Calculated properties

- CaYPd8B2 (space group P6/mmm): r2SCAN net moment 0.00 μB per atom
- LiCuF4 (space group I4/mcm): r2SCAN+U energy of formation -2.05 eV per atom
- ScHf5N4 (space group C2/m): r2SCAN volume 13.9 Å³ per atom
- Lu24Cu7TiO48 (space group P1): r2SCAN+U density 9.27 g/cm³, energy above competing phases 49 meV/atom
- VTc (space group Pm-3m), (211) surface: r2SCAN surface energy 3.36 J/m²
- AlSiS (space group R-3m): r2SCAN+rVV10 density 2.25 g/cm³, energy above competing phases 24 meV/atom, cohesive energy 4.56 eV/atom
- HfTaSe (space group P4/nmm): r2SCAN density 11.83 g/cm³, energy above competing phases 34 meV/atom, cohesive energy 6.49 eV/atom, states at Fermi level 0.67 per eV per atom
- FeNi5Al2 (space group Cmmm): r2SCAN shear modulus 88 GPa, Young's modulus 229 GPa
- MnInAlSe4 (space group I-4): r2SCAN shear modulus 17 GPa, Young's modulus 44 GPa
- Sc2NiSi2 (space group C2/m): r2SCAN+rVV10 volume 16.0 Å³ per atom
- LaCuGa3 (space group I4mm): r2SCAN shear modulus 50 GPa, Young's modulus 127 GPa
- BaIrZn2 (space group Cmcm): r2SCAN volume 23.0 Å³ per atom
- Ca2Pd4Ge3 (space group Cmcm): r2SCAN bulk modulus 64 GPa
- Ag4BeGe2S7 (space group Cc): HSE06 volume 21.1 Å³ per atom
- Hf3IrN (space group Cmcm): r2SCAN density 15.16 g/cm³, energy above competing phases -9 meV/atom, cohesive energy 7.56 eV/atom, states at Fermi level 0.37 per eV per atom
- MnFeGa2 (space group I4/mmm): r2SCAN bulk modulus 120 GPa
- LuWO4 (space group P-1): HSE06 calculated band gap 2.04 eV
- In4As3P (space group Pmm2), interstitial Al (Al_i): the study of a defect (r2SCAN+rVV10, against HSE06's band edges) defect's formation energy in mid-gap, under the growth that favours it 2.07 eV, interstitial's formation energy in mid-gap, from its element 1.31 eV
- PbTiO4 (space group I4_1md), (100)-oriented surface: r2SCAN (remark: with the H2O split) adsorption energy of H2O on a metal or metalloid ion -1.39 eV, adsorption energy of CO on a metal or metalloid ion less that of H2O 1.01 eV
- Ti2CSb (space group P6_3/mmc), interstitial He (He_i): r2SCAN binding energy of one added He atom -3.55 eV, volume that one added He atom takes up 9.4 Å³, change of the cell's net moment with one He atom added 0.00 μB
- ScReAl (space group Cmcm), (112)-oriented surface: r2SCAN work function 3.55 eV
- Y2ZrO5 (space group C2/c): G0W0 from r2SCAN calculated band gap by G0W0 5.38 eV
- Cu2GaBO4 (space group I-4), (112)-oriented surface: r2SCAN surface energy 0.87 J/m²
- FeAlSi (space group I4mm), (110)-oriented surface: RPBE adsorption energy of N by RPBE 0.15 eV